Calculated properties

## pristine Pt(111), surface Pt atom (bonded to 9 Pt, and to N of the adsorbate; 0.4 Å above the adsorbate-free surface's top heavy atom; one of 3 alike) beside intact adsorbed HfCp(NMe2)3, adsorbed at a surface density of 0.94 × 10¹⁴ per cm²
PBEsol ΔSCF on r2SCAN+rVV10 geometries results
remark: its lab check passed, but had no case like this
binding energy of the Pt 4f7/2 photoemission line (zero at the Fermi level, calibrated using one measured line): 71.41 eV
Pt 4f7/2 binding energy shift relative to the substrate peak: 0.35 eV